Simulation summary

formula & space group & system & theory & energy at which optical absorption first reaches 10 per micrometre [eV] & optical reflectivity at a wavelength of 589 nm [%] & 589 nm refractive index & extinction coefficient at 589 nm & 193 nm refractive index & extinction coefficient at 193 nm & experiment \\
\hline
Bi2CN2O2 & P-3m1 & - & GW (G0W0@r2SCAN) & 3.338 & 19.01 & 2.546 & 0.000 & 2.526 & 2.116 & - \\
B8 BaO & - & -2.4% isotropic strain within the (11$\bar{2}$0) plane & r²SCAN & 4.116 & 13.55 & 2.165 & 0.000 & 2.292 & 0.937 & unstrained BaO (rock salt, Fm-3m): refractive index 1.93 \\